CCSD(T)//ωB97X-D3(BJ) predicts that the dissociation of an isolated CFBr$_3$ molecule into CBr$_3$ and F⁻ upon capture of a free electron (remark: not checked against measurements) has a thermochemical threshold energy at 0 K of 1.06 eV.

a collision-limit estimate on r2SCAN-D4//PBE0-D3(BJ) predicts that the gas-phase reaction FeCp(SiH3)(CO)2 → Fe(SiH3)(CO)2 + Cp (remark: not checked against measurements; a ground state's spin is unsure) has a log10 of an upper bound on the high-pressure rate constant in s⁻¹ (200 °C) of -25.3, a log10 of an upper bound on the high-pressure rate constant in s⁻¹ (300 °C) of -17.2 and a log10 of an upper bound on the high-pressure rate constant in s⁻¹ (400 °C) of -11.5.

r2SCAN+rVV10//rev-vdW-DF2 gives the reaction AlBrI2* → AlBrI* + I* on Al-terminated γ-TiAl(110) (remark: the same calculation in rev-vdW-DF2 missed its lab check; the saddle is mainly another motion than the bond's breaking; the slab's lower magnetic state isn't used) an activation barrier from the adsorbed reactant of 0.04 eV and an energy of the transition state relative to the gas-phase reactant of -2.33 eV.

r2SCAN+rVV10 gives the reaction [C4H3S]* + Ru(tmm)(CO)3 → [C4H3S]Ru(tmm)(CO)2* + CO (Ru(tmm)(CO)3 = tricarbonyl(trimethylenemethane)ruthenium) at a full inhibitor layer of thiophene (bound by thiophene → C4H3S* + ½ H2; 3.9 per nm²) on bare TiN(100) slab (simulation cell cross-section 1.78 nm²) a Bader charge of the reacting S atom at the transition state of 0.05 e, a Bader charge of the reacting Ru atom at the transition state of 0.82 e and a Bader charge of the reacting C atom at the transition state of 1.16 e.

transition-state theory on r2SCAN+rVV10 predicts that the reaction [S]* + AlMe2(OiPr) → Me* + [S]AlMe(OiPr)* (AlMe2(OiPr) = isopropoxodimethylaluminium) at a full inhibitor layer of butanethiol (bound by BuSH → C4H9* + S* + ½ H2; 2.7 per nm²) on bare W(110) (1.48 nm² cell, gas at 10 Pa) (remark: not checked against measurements; an unconfirmed saddle; the product can fall back, so it assumes a further step that takes 1 s; the separated products may be too high; with estimated vibrations) has a log10 of the net rate per site in s⁻¹, ignoring competing reactions (150 °C) of -17.4, a log10 of the net rate per site in s⁻¹, ignoring competing reactions (250 °C) of -17.1 and a log10 of the net rate per site in s⁻¹, ignoring competing reactions (350 °C) of -16.9.

DD-RSH-CAM predicts that C at the Y position (C$_\text{Y}$) in cubic Y$_2$O$_3$ (substitutional on Wyckoff letter d (multiplicity 24), surrounded by 6 oxygen atoms averaging 2.28 Å away) (remark: a charge may not be stable; the host's gap may be too wide; this method missed its lab check) has a transition level above valence band (-1/-2) of 6.42 eV and a transition level below conduction band (-1/-2) of 0.66 eV.

ωB97M-V/C-PCM//B3LYP-D4 gives hydrolysis of the Si–N bond in the silicon nitride cluster model Si(NHSiH$_3$)(NH$_2$)$_2$-NH$_2$ by water in aqueous solution (3 additional explicit water molecules, pure water, associative mechanism) (remark: this method missed its lab check) a Gibbs energy of the fourth transition state relative to the separated reactants (Si-N breaks, 25 °C) of 5.1 kJ/mol and a Gibbs energy of the product complex relative to the separated reactants (25 °C) of -34.3 kJ/mol.

r2SCAN-D4//ωB97X-D3(BJ) gives dissociative electron attachment to gas-phase (LiF)2 yielding LiF⁻ and LiF (remark: not checked against measurements) a thermochemical threshold energy at 0 K of 2.20 eV.

r2SCAN predicts that an In atom (bonded to 5 O; 2.42 Å from the defect) at interstitial H (charge +1; as a hydroxyl; nearest metals In at 2.4 Å, In at 2.6 Å, Zn at 2.8 Å, Zn at 2.8 Å and Ga at 2.8 Å) in melt-quenched amorphous InGaZnO$_4$ (quench rate 270 K/ps) (remark: not checked against measurements; a learned potential made the glass; without the cell's charged background, about 0.2 eV higher per unit of positive charge; with the core hole its sign may differ) has an initial-state In 1s binding-energy shift (relative to its element's mean in the defect-free film) of 0.20 eV and an initial-state In 1s binding-energy shift (relative to the same atom without the defect) of 0.49 eV.

PBE0-D3(BJ) predicts that the gas-phase reaction [Sc(iBu)3]2 → 2 Sc(iBu)3 (remark: not checked against measurements) has a dissociation enthalpy at 298 K of 190.2 kJ/mol and a reaction entropy at 298 K and 1 bar of 220 J/(mol K).

HSE06 ΔSCF on r2SCAN geometries predicts that a Ga atom (neighbours O at 1.81, 1.84, 1.86 and 1.88 Å; nearest metal Zn at 2.79 Å; 2.88 Å from the defect) at an O vacancy (charge +2; the missing O was bonded to 2 Ga and 2 Zn; nearest metals Zn at 1.6 Å, Zn at 2.1 Å, Ga at 2.4 Å, Ga at 2.9 Å and Zn at 3.1 Å) in amorphous Ga-Zn-O with Ga:Zn = 1:2 (remark: not checked against measurements; a learned potential made the glass; includes a lasting rearrangement of the glass; without the cell's charged background, about 0.2 eV higher per unit of positive charge) has a core-level Ga 2p binding-energy shift (relative to its element's mean in the defect-free film) of 0.16 eV.

r2SCAN+rVV10 predicts that a substrate-free Hf$_{0.5}$Zr$_{0.5}$O$_2$ film with a thickness of 8 cation layers, cut parallel to the (101) plane of the polar Pca21 crystal (1 H$_2$O adsorbed per side and 1 H⁺ moved to the negative side from the positive side for every 37 Å², alternately stacked Hf and Zr planes, polar direction parallel to c) (remark: not checked against measurements) has a surface energy (mean of both faces, relative to the crystal and free H2O at 0 K) of 1.05 J/m2, an energy relative to the bulk monoclinic (P21/c) phase and free H2O at 0 K of 341.4 meV per cation, an energy of the crystal that it was cut from relative to the bulk monoclinic (P21/c) phase of 38.7 meV per cation and an energy change from the bare film (per cell, taking up H2O, negative if favorable) of -5.296 eV.

PBEsol + Landauer transport gives fcc Cu bicrystal with an asymmetric 52.2° Σ75 boundary (3 $\bar{4}$ 0)∥(2 $\bar{1}$1 10) and interstitial N at the boundary (site ranked 3 of 90 by stability with a machine-learned interatomic potential (1 = most stable), 1.04 solute atoms/nm²) (remark: the same calculation in r2SCAN missed its lab check on pure metals' clean boundaries; may depend on the cell's size; may not be converged) a specific resistance added to the clean boundary's of 0.099 fΩ m², a specific resistance of 0.294 fΩ m², a mean electron reflection probability of 25.6 % and a Landauer conductance per area of 0.8700 ×10¹⁵ S/m².

PW6B95-D3(BJ)//ωB97X-D3(BJ) gives the gas-phase ligand exchange BCl3 + SiH2Cl2 → BHCl2 + SiHCl3 (remark: not checked against measurements) a reaction enthalpy at 298 K of -20.4 kJ/mol.

HSE06 (relaxed in HSE06) predicts that an O vacancy holding one H in amorphous In-Zn oxide (In:Zn = 1:1) (Fermi level at the conduction band minimum, against ½O2 and ½H2) (remark: a learned potential made the glass; not checked against measurements) has a standard deviation over sites of the formation energy (charge +1) of 0.27 eV.

r2SCAN-D4//ωB97X-D3(BJ) predicts that the C$_2$H$_4$⁺ + HfF$_4$ + 2e⁻ fragmentation channel of gas-phase HfF$_4$(C$_2$H$_4$) under electron impact (remark: not checked against measurements) has a thermochemical threshold energy at 0 K of 10.53 eV.

optB88-vdW//rev-vdW-DF2 predicts that N$_2$H$_4$* → NH$_2$NH* + H* on Rh(211) (remark: the same calculation in rev-vdW-DF2 missed its lab check) has an activation barrier from the adsorbed reactant of 0.77 eV and an energy of the transition state relative to the gas-phase reactant of -0.98 eV.

r2SCAN + a Boltzmann size-effect model gives Os$_2$Al$_3$ [I4/mmm, No. 139] (J ⟂ [100] within the (001) surface plane, single crystal, Fuchs-Sondheimer-type diffuse surfaces with p = 0) (remark: not checked against measurements; its bulk resistivity comes from a calculation that missed its lab check) a square-wire resistivity at 295 K (5 nm wide) of 22.1 μΩ cm, a square-wire resistivity at 295 K (10 nm wide) of 16.2 μΩ cm and a square-wire resistivity at 295 K (20 nm wide) of 13.0 μΩ cm.

transition-state theory on optB88-vdW//r2SCAN+rVV10 (no better than guessing on published processes) predicts that the initial uptake of bis(cyclopentadienyl)dimethylhafnium after the inhibitor acetylacetone (enol) (100 Pa; a layer with a one-molecule gap in each cell wherever it stays) on bare W(110) versus amorphous SiO2 with 4.1 OH per nm² (precursor at 10 Pa) (remark: r2SCAN+rVV10 missed its lab check on sticking probabilities; first steps on ideal surfaces, not a film's selectivity; one patch of a glass that a learned potential made; the limits are for a further step that takes 1 s or no time; the slab has a lower form; this approach missed its lab check on selectivity; uptake on W(110) is rough) has a lower limit of log10 of the uptake rate on W(110) over that on SiO2 (250 °C) of -11.8, a lower limit of log10 of the uptake rate on W(110) over that on SiO2 (350 °C) of -13.1, a upper limit of log10 of the uptake rate on W(110) over that on SiO2 (250 °C) of 0.0 and a upper limit of log10 of the uptake rate on W(110) over that on SiO2 (350 °C) of -0.3.

RPBE//rev-vdW-DF2 gives CH3NH adsorbed on Si-terminated C54-TiSi2(111) (remark: the same calculation in rev-vdW-DF2 missed its lab check) a formation energy (against CH4(g), NH3(g) and H2(g)) of 0.85 eV.

RPBE on rescaled r2SCAN geometries gives a free-standing 0.69 nm thick (112) film of Al3Ti [I4/mmm] (D022 structure, 3 atomic layers, 300 K, current along [1-10]) (remark: not checked against measurements; functionals differ widely on its moments) a ballistic conductance per width (Fermi level shifted by -0.2 eV) of 4.86 G₀/nm, a ballistic conductance per width (Fermi level shifted by -0.1 eV) of 4.03 G₀/nm, a ballistic conductance per width (Fermi level shifted by +0.1 eV) of 4.00 G₀/nm and a ballistic conductance per width (Fermi level shifted by +0.2 eV) of 3.44 G₀/nm.

rev-vdW-DF2 gives a 5-layer stack of MoS2 in AbA BcB CaC AcA CbC stacking (atomic planes listed from the bottom, A/B/C for anions and a/b/c for cations) (remark: not checked against measurements) a valence band maximum relative to the vacuum above of -5.609 eV and a conduction band minimum relative to the vacuum above of -4.678 eV.

scalar-relativistic r2SCAN predicts that the isolated neutral O–K diatomic system (lowest potential curve found, separated-atom asymptote set to zero) (remark: not checked against measurements) has an interaction energy (0.35 Å apart) of 997.1 eV, an interaction energy (0.4 Å apart) of 725.5 eV, an interaction energy (0.45 Å apart) of 546.3 eV, an interaction energy (0.5 Å apart) of 417.4 eV, an interaction energy (0.6 Å apart) of 237.1 eV and an interaction energy (0.7 Å apart) of 132.0 eV.

r2SCAN-D4//ωB97X-D3(BJ) gives gaseous PtO(OH)⁺ (singlet, cation of: hydroxooxoplatinum) (remark: the triplet is spin-contaminated, so the true gap may differ much) an electronic energy of the triplet relative to the singlet of 0.47 eV.

HISS gives a regular Si-Si bond with added F near the interface of Si4O5N2 on Si(001) (Si side of interface 1, d = 1.0 Å) (remark: one site in one model; not checked against measurements) a passivation reaction energy (negative if exothermic) exchanging atoms with F2 molecules (Fermi level at mid-gap of Si) of -3.88 eV and a passivation reaction energy (negative if exothermic) from HF, releasing 1/2 H2 (Fermi level at mid-gap of Si) of -0.84 eV.

one-shot HSE06 on r2SCAN+rVV10 orbitals and geometries predicts that a substrate-free ZrO$_2$ film with a thickness of 5 cation layers, cut parallel to the (111) plane of the polar Pca21 crystal (polar axis ∥ c, double-sided H$_2$O adsorption at 2 per 46 Å² per face) (remark: not checked against measurements; it may have no barrier to the lower form; sensitive to the arrangement of H; only metastable; the k-mesh can miss a band edge) has an electron affinity (from the bulk band edge, polarization's positive face) of 1.67 eV and an electron affinity (from the bulk band edge, polarization's negative face) of 2.95 eV.

RPBE//rev-vdW-DF2 predicts that SiH$_4$(a) → SiH$_3$(a) + H(a) on the Si-terminated (112) face of the tetragonal polymorph of MoSi$_2$ (remark: the reactant is unbound in this method, so this means little) has an activation barrier from the adsorbed reactant of 0.60 eV.

RPBE on r2SCAN geometries gives vacancy-assisted Ru migration in NbN [P$\bar{6}$m2, No. 187] (occupying the Nb lattice site, associated with a missing Nb atom) (remark: not checked against measurements; activation energies built on it missed their lab check) a migration barrier (within the (001) plane) of 3.03 eV, a upper bound on the migration barrier (in all three dimensions) of 3.88 eV and a top of the highest hop in which the guest moves (above the lowest guest-vacancy pair) of 2.93 eV.

HSE06 ΔSCF on r2SCAN+rVV10 geometries predicts that a C atom (in C6H16HfN2; bonded to 2 H, N and C; one of 2 alike) of the adsorbed product of the step N-H* + N-Hf(NEtMe)3* → (N)2Hf(NEtMe)2* + HNEtMe (earlier: Hf(NEtMe)4 binds at N-H and loses NEtMe as HNEtMe) on β-Si$_3$N$_4$(0001) surface with 6.0 NH$_2$ and 6.0 NH groups per nm² (adsorbate coverage of 0.67 per nm²) (remark: its lab check passed, but had no case like this; the product may have lower forms) has a core-level C 1s binding energy (from the vacuum level of the adsorbate-free surface, calibrated to one measured line) of 289.43 eV.

r2SCAN+rVV10 gives isolated Ti adatom on an unsupported 1T-PtS$_2$ monolayer (remark: the same atoms are lower as another defect; not checked against measurements) a formation energy when neutral (from hcp Ti) of -0.12 eV.

RPBE//r2SCAN+rVV10 gives the reaction HfCp(OMe)3 → Hf(C5H5)(OMe)2* + OMe* (HfCp(OMe)3 = (cyclopentadienyl)trimethoxohafnium) on bare (110) face of molybdenum (simulation cell cross-section 1.12 nm²) (remark: not checked against measurements) a reaction energy (from the separated reactants to the adsorbed products, with the surface annealed) of -0.73 eV.

rev-vdW-DF2 gives CH3C(CH)OH adsorbed on Ir(211) a net Bader charge on the adsorbate of -0.04 e, a work function change on adsorption (one adsorbate per 1.09 nm²) of -0.61 eV and a highest harmonic wavenumber of the adsorbate of 3252 cm-1.